DFT results

According to r2SCAN+rVV10, Li2CN2 in I4/mmm has a lowest optical phonon frequency of 290 cm-1, a frequency of the highest optical mode at the Γ point (LO–TO splitting included) of 2217 cm-1 and a combined spectral width of the hyperbolic regions of 292 cm-1.
At the r2SCAN+rVV10 level, BaMgHg2 in P4/mmm shows a hyperbolic bandwidth of 0.00 eV, a CIE 1976 a,b chroma of 18, a lightness L* of 88, a redness (a*) of -1, a b* value of 18 and a minimum principal-axis plasma energy ħω_p,min of 4.19 eV.
According to r²SCAN, CsLaGeTe4 in P21 has a density ρ of 4.99 g/cc, a signed distance to the hull of all other phases (positive above) of -15 meV atom⁻¹ and an E_coh of 3.59 eV atom⁻¹.
According to r2SCAN+rVV10, PbBr2 in R-3m has a net magnetic moment μ of 0.00 μ_B/atom.